Antimony substituting for phosphorus in BaO$_{8}$P$_{2}$Sc in #164 (sublattice concentration 1/6) was studied in r²SCAN+SOC (remark: doubtful: it includes the strain energy of another functional's geometry), where its energy of substitution equals 5.75 eV.